{"formula": "half-Heusler SnPdTi", "sg": "F4̄3m", "xc": "DFT-PBEsol", "arithmetic mean of the Voigt and Reuss shear moduli [GPa]": 52.77, "Young's modulus (Voigt–Reuss–Hill average) [GPa]": 139.9, "C11 [GPa]": 188.7, "C12 [GPa]": 106.1, "C44 [GPa]": 62.16}
{"formula": "MgGe2I6", "sg": "C2/m", "xc": "rVV10", "arithmetic mean of the Voigt and Reuss shear moduli [GPa]": 9.57, "Young's modulus (Voigt–Reuss–Hill average) [GPa]": 24.63, "Poisson's ratio νH in the Hill approximation": 0.288}
{"formula": "RhAgCaH₆", "sg": "F4̄3m", "xc": "PET-OMAD-S (machine-learned potential)", "arithmetic mean of the Voigt and Reuss shear moduli [GPa]": 28.56, "Young's modulus (Voigt–Reuss–Hill average) [GPa]": 74.63, "C11 [GPa]": 96.31, "C12 [GPa]": 48.13, "C44 [GPa]": 32.01, "Poisson's ratio νH in the Hill approximation": 0.306}
{"formula": "Nb₄Ta₃Sc", "sg": "P4/mmm", "xc": "PET-OMat-S (machine-learned potential)", "arithmetic mean of the Voigt and Reuss shear moduli [GPa]": 17.85, "Young's modulus (Voigt–Reuss–Hill average) [GPa]": 51.41, "C11 [GPa]": 170.1, "C12 [GPa]": 138.0, "C13 [GPa]": 126.2, "C33 [GPa]": 173.1}
{"formula": "BiSbTe3", "sg": "Cm", "xc": "PET-OMAD-S+D3(BJ) (machine-learned potential)", "arithmetic mean of the Voigt and Reuss shear moduli [GPa]": 14.67, "Young's modulus (Voigt–Reuss–Hill average) [GPa]": 39.00, "highest phonon frequency at q = 0 for the cell used in the calculation [cm⁻¹]": 158.4, "alloy formation enthalpy from the R3m parent compounds Bi₂Te₃ and Sb₂Te₃ [meV/atom]": -0.242, "Poisson's ratio νH in the Hill approximation": 0.329}
{"formula": "GaHg₂CuTe₂S₂", "sg": "C2", "xc": "PET-OMat-S (machine-learned potential)", "arithmetic mean of the Voigt and Reuss shear moduli [GPa]": 19.21, "Young's modulus (Voigt–Reuss–Hill average) [GPa]": 50.58, "highest phonon frequency at q = 0 for the cell used in the calculation [cm⁻¹]": 289.2, "alloy formation enthalpy from the I4̄2m parent compounds CuHg₂GaTe₄ and CuHg₂GaS₄ [meV/atom]": 16.83, "Poisson's ratio νH in the Hill approximation": 0.316, "longitudinal wave velocity of the polycrystalline aggregate [km/s]": 3.317}
{"formula": "GaCdLiTe₃", "sg": "Cm", "xc": "MACE-MPA-0 (machine-learned potential)", "arithmetic mean of the Voigt and Reuss shear moduli [GPa]": 12.34, "Young's modulus (Voigt–Reuss–Hill average) [GPa]": 32.14, "Poisson's ratio νH in the Hill approximation": 0.302, "longitudinal wave velocity of the polycrystalline aggregate [km/s]": 2.992, "transverse acoustic velocity vT in polycrystalline form [km/s]": 1.592, "elastic Debye temperature θD [K]": 165.9}
{"formula": "MgCsRbBr₂Cl₂", "sg": "I4mm", "xc": "PET-OMat-S (machine-learned potential)", "arithmetic mean of the Voigt and Reuss shear moduli [GPa]": 7.78, "Young's modulus (Voigt–Reuss–Hill average) [GPa]": 19.99, "C11 [GPa]": 31.34, "C12 [GPa]": 12.25, "C13 [GPa]": 7.76, "C33 [GPa]": 23.43}
{"formula": "GaAgSc₂", "sg": "P4/mmm", "xc": "PET-OMAD-S (machine-learned potential)", "arithmetic mean of the Voigt and Reuss shear moduli [GPa]": 34.24, "Young's modulus (Voigt–Reuss–Hill average) [GPa]": 90.39, "C11 [GPa]": 145.5, "C12 [GPa]": 30.73, "C13 [GPa]": 72.62, "C33 [GPa]": 110.9}
{"formula": "Sb₄Se₃", "sg": "R3̄m", "xc": "rev-vdW-DF2", "arithmetic mean of the Voigt and Reuss shear moduli [GPa]": 21.99, "Young's modulus (Voigt–Reuss–Hill average) [GPa]": 55.52, "C11 [GPa]": 82.74, "C12 [GPa]": 26.70, "C13 [GPa]": 27.28, "C33 [GPa]": 42.05}
{"formula": "InCu₂Ba₂", "sg": "Immm", "xc": "PET-MAD-S 1.6 (machine-learned potential)", "arithmetic mean of the Voigt and Reuss shear moduli [GPa]": 13.79, "Young's modulus (Voigt–Reuss–Hill average) [GPa]": 36.45, "Poisson's ratio νH in the Hill approximation": 0.322, "longitudinal wave velocity of the polycrystalline aggregate [km/s]": 2.931, "transverse acoustic velocity vT in polycrystalline form [km/s]": 1.502, "elastic Debye temperature θD [K]": 164.8}
{"formula": "Ag3AsSe4", "sg": "P-43m", "xc": "DFT-HSE06", "arithmetic mean of the Voigt and Reuss shear moduli [GPa]": 11.39, "Young's modulus (Voigt–Reuss–Hill average) [GPa]": 31.46, "C11 [GPa]": 53.67, "C12 [GPa]": 39.22, "C44 [GPa]": 15.45, "Poisson's ratio νH in the Hill approximation": 0.381}
{"formula": "Zr₃Ta₃CN₂", "sg": "P3m1", "xc": "PET-OMAD-S (machine-learned potential)", "arithmetic mean of the Voigt and Reuss shear moduli [GPa]": 84.08, "Young's modulus (Voigt–Reuss–Hill average) [GPa]": 219.9, "C11 [GPa]": 340.4, "C12 [GPa]": 103.0, "C13 [GPa]": 122.1, "C33 [GPa]": 337.1}
{"formula": "GaAl6N3P4", "sg": "R3m", "xc": "PET-MAD-S 1.6 (machine-learned potential)", "arithmetic mean of the Voigt and Reuss shear moduli [GPa]": 60.44, "Young's modulus (Voigt–Reuss–Hill average) [GPa]": 152.5, "C11 [GPa]": 178.2, "C12 [GPa]": 53.34, "C13 [GPa]": 64.00, "C33 [GPa]": 258.0}
{"formula": "Hf3SnO8", "sg": "P-43m", "xc": "DFT-r2SCAN", "arithmetic mean of the Voigt and Reuss shear moduli [GPa]": 48.02, "Young's modulus (Voigt–Reuss–Hill average) [GPa]": 135.2, "C11 [GPa]": 353.7, "C12 [GPa]": 191.4, "C44 [GPa]": 33.33}
{"formula": "MgCdSi2P4", "sg": "I-4", "xc": "PET-MAD-S 1.6 (machine-learned potential)", "arithmetic mean of the Voigt and Reuss shear moduli [GPa]": 38.27, "Young's modulus (Voigt–Reuss–Hill average) [GPa]": 98.23, "C11 [GPa]": 118.4, "C12 [GPa]": 54.99, "C13 [GPa]": 60.77, "C33 [GPa]": 93.20}